According to r2SCAN, an O atom (bonded to 2 Ga and 1 Zn; 3.49 Å from the defect) at an O vacancy (charge +2; the missing O was bonded to 1 In, 1 Ga and 1 Zn; nearest metals In at 2.6 Å, Zn at 2.9 Å and Zn at 3.4 Å) in low-density a-InGaZnO<sub>4</sub> (ρ = 5.24 g/cm³) (remark: such values missed their lab check; a learned potential made the glass; includes a lasting rearrangement of the glass) has a nuclear quadrupole coupling constant C_Q of ¹⁷O of 5.91 MHz and a quadrupolar asymmetry parameter η<sub>Q</sub> of 0.14.